According to binary-encounter-Bethe (BEB) theory on Hartree-Fock orbitals with an ωB97M-V threshold, gaseous SnCl(NMe2)2 (name: chlorobis(dimethylamido)tin) (remark: not checked against measurements; its ionization threshold is unsure) has a total ionization cross section at an incident electron energy of 50 eV of 21.0 Å², a total ionization cross section at an incident electron energy of 70 eV of 22.1 Å², a total ionization cross section at an incident electron energy of 100 eV of 21.4 Å², a total ionization cross section at an incident electron energy of 200 eV of 16.8 Å², a total ionization cross section at an incident electron energy of 500 eV of 9.75 Å² and a total ionization cross section at an incident electron energy of 1000 eV of 5.88 Å².
According to one-shot HSE06 on r2SCAN+rVV10 orbitals and geometries, a free-standing (101) slab of polar orthorhombic (Pca21) HfO2 with 8 cation layers (polar along c, added OH⁻/H⁺ ion pairs at 2 per 36 Å² cell, anion on the positive face and cation on the negative) (remark: not checked against measurements; sensitive to the arrangement of H) has an ionization potential change ΔI compared with the bare slab (bulk valence band top to vacuum level, both faces averaged) of -1.39 eV.
According to rev-vdW-DF2, the reaction OH* → H* + O* on Mo(111) (remark: this method missed its lab check) has an activation energy (E_a) relative to the adsorbed reactant state of 0.87 eV.
According to DFT-LDA, vacancy-compensated Sr-doped Pca2₁ Hf0.5Zr0.5O2, Sr on 6.25% of cation sites and vacancies on 3.12% of O sites ((111) film, equibiaxial strain +2%, one SQS realization, cell contents Hf15Zr15Sr2O62) (remark: not checked against measurements) has a tr(ε_∞)/3 of 5.19.
At the B2GP-PLYP-D3(BJ)//ωB97X-D3(BJ) level, the gas-phase dissociative electron attachment e⁻ + SiMe3(acac) → SiMe3⁻ + acac (acac: acetylacetonato) (remark: not checked against measurements) shows a 0 K thermochemical threshold energy of 3.51 eV.
According to r2SCAN meta-GGA, a S atom occupying an O lattice site in rock-salt MgO (lowest formation energy configuration for each q) (remark: one charge would lose its carrier to a band; not checked against measurements) has a charge-state transition level (2+/+) referenced to the VBM of -0.71 eV, a pressure coefficient of the energy separation from the VBM up to the (+2/+1) level of -30 meV/GPa and a pressure derivative of the (+2/+1) level depth below the conduction-band minimum of 91 meV/GPa.
At the r2SCAN+rVV10//rev-vdW-DF2 level, Ru(cyclo[CH2CHCHCHCHCH])(C6H6)/Ru(10-11) (remark: the same calculation in rev-vdW-DF2 missed its lab check) shows a formation energy (reference species: Ru(s), CH4(g), H2(g)) of 9.96 eV.
According to r2SCAN+rVV10, one Pt atom on defect-free freestanding single-layer InSe (remark: not checked against measurements) has an energy barrier for passing through the monolayer from its lowest-energy site of 2.05 eV.
At the transition-state theory on optB88-vdW//r2SCAN+rVV10 level, the reaction Hf(NMe2)4 → C8H23HfN4* + H* (by C-H scission; Hf(NMe2)4 = tetrakis(dimethylamido)hafnium) at a full inhibitor layer of chlorotrimethylsilane (bound by SiMe3Cl → SiC3H9* + Cl*; 2.0 per nm²), less one molecule per cell, on W(110) (clean surface) (10 Pa gas pressure, 1.48 nm² cell) (remark: not checked against measurements; an unconfirmed saddle; the inhibitors move aside, over an unknown barrier; with estimated vibrations) shows an Arrhenius activation energy of the reaction from the adsorbed state at 250 °C of 0.47 eV, a log10 of the surface reaction rate constant relative to the adsorbed state, k in s⁻¹, T = 250 °C of 8.6, a log10 of the reverse rate constant in s⁻¹ at 250 °C of 7.2 and a log10 of the probability of reaction per gas-surface collision at 250 °C of 0.0.
At the transition-state theory on HSE06-D3(BJ)//r2SCAN+rVV10 level, the reaction O-H* + Ru(EtCp)2 → O-Ru(EtCp)* + EtCpH (Ru(EtCp)2 = bis(ethylcyclopentadienyl)ruthenium) at a full inhibitor layer of ethanol (bound by EtOH + OH* → C2H5O* + H2O; 5.4 per nm²) on a-Al2O3 with an OH site density of 7.2 sites/nm² (10 Pa gas pressure, 1.11 nm² cell) (remark: not checked against measurements; a higher saddle may lie on the way; from a constrained structure, not a true saddle; one patch of a glass that a learned potential made; the slab has a lower form; with estimated vibrations) shows a base-10 logarithm of the per-site net rate in s⁻¹ at 150 °C, assuming no competing reactions of -50.8, a base-10 logarithm of the per-site net rate in s⁻¹ at 250 °C, assuming no competing reactions of -41.6 and a base-10 logarithm of the per-site net rate in s⁻¹ at 350 °C, assuming no competing reactions of -35.3.
At the r2SCAN+rVV10 level, atomic F adsorbed on graphite(0001) (coverage 0.77 per nm²) (remark: not checked against measurements) shows an adsorption energy (negative if bound) of -1.55 eV and an adsorption energy referenced to half a gas-phase F2 molecule of -0.69 eV.
At the r2SCAN+rVV10 level, TiO2:Be,H (rutile, 1 Be_Ti + 2 H_i in 8 f.u.) (lowest in energy of the arrangements tried, cell shape and volume relaxed, space group P1) (remark: not checked against measurements; the rutile cell is partly reconstructed) shows an effective co-ordination number of beryllium of 3.8, a largest deviation of Be from its ideal lattice site of 1.59 Å, a largest deviation of O from its ideal lattice site of 0.30 Å, a mean bond distance around H of 0.977 Å, a minimum first-shell bond length R_min of H of 0.975 Å and an effective co-ordination number of hydrogen of 1.